Simulation summary

formula & space group & functional & calculated E$_{gap}$ (HOMO-LUMO) [eV] \\
\hline
In$_2$PSb & Pm & r²SCAN+rVV10 & 0.081 \\